TiC(100) on a hexagonal GaN(10-10) substrate; r2SCAN+rVV10 (remark: this method failed a lab check: work of separation); work of separation 1.55 J/m2
Ti5Si4(100) on a NaTmS2(0001) substrate; r2SCAN+rVV10 (remark: this method failed a lab check: work of separation); work of separation 0.78 J/m2